DFT results

## Pb2TiNbO6 [P4/mmm, No. 123], at a pressure of 10 GPa
r²SCAN+rVV10 results
electronic density of states near the Fermi level (within about 0.2 eV): 0.215 states/eV per atom

## YbPd2Pb2 [I4/mmm, No. 139], at a pressure of 1.5 GPa
DFT (PBEsol) results
electronic density of states near the Fermi level (within about 0.2 eV): 0.436 states/eV per atom

## TiNbSi2 [Immm, No. 71]
optB86b-vdW results
electronic density of states near the Fermi level (within about 0.2 eV): 0.481 states/eV per atom
avg. Fermi velocity v_F: 5.448 10⁵ m/s

## Co3Au3Sn2 [R3m, No. 160], at a pressure of 6 GPa
optB88-vdW results
electronic density of states near the Fermi level (within about 0.2 eV): 0.933 states/eV per atom
near-E_F spin polarization: -49.53 %
largest atomic spin magnetic moment: 1.426 μB